Formula & Theory & Remark & Result \\
\hline
TiH₂ contact on AlN (0001) & r²SCAN with HSE06 band edges & this method failed its lab check & electron barrier height 2.13 eV; hole barrier height 3.47 eV \\
TaNi2 on ZnO(000-1) & r²SCAN with HSE06 band edges & this method failed its lab check & electron barrier height 0.30 eV; hole barrier height 2.20 eV \\
PdSn₃ contact on ZnO (000-1) & r²SCAN with HSE06 band edges & this method failed its lab check & electron barrier height 0.09 eV; hole barrier height 2.41 eV \\
TiRh₃ contact on InP (001) & r²SCAN with HSE06 band edges & this method failed its lab check & electron barrier height 0.52 eV; hole barrier height 0.81 eV \\
interface between Co (0001) and orthorhombic perovskite-type LaGaO₃ (120) & r²SCAN+rVV10 with HSE06 band edges & the interface didn't stay intact & electron barrier height 2.23 eV \\
PdTe₂ (0001)/MoO₃ (100) interface & r²SCAN+rVV10 with HSE06 band edges & this method failed a lab check: a barrier's change between two metals on one substrate & electron barrier height 0.27 eV; hole barrier height 2.93 eV \\
Ti₅Se₄ (110)/hexagonal MoS₂ (0001) interface & r²SCAN+rVV10 with HSE06 band edges & this method failed a lab check: a barrier's change between two metals on one substrate & electron barrier height 0.29 eV; hole barrier height 1.16 eV \\
interface between Hf (0001) and In₂O₃ (110) (bixbyite type) & r²SCAN+rVV10 with HSE06 band edges & the interface didn't stay intact & electron barrier height -0.71 eV \\